First-principles data

Q: What does r2SCAN+rVV10 give for SiH2(NMe2)2 adsorbed on Ru(0001), with a full layer of H in fcc hollows (molecular adsorption, coverage 0.99 nm⁻²)?
A: The shortest nonbonded N···Ru distance between adsorbate N and surface Ru is 3.42 angstrom, the largest-magnitude change in Si-N bond length on adsorption (signed) is 0.026 angstrom and the largest-magnitude change in Si-H bond length on adsorption (signed) is -0.011 angstrom.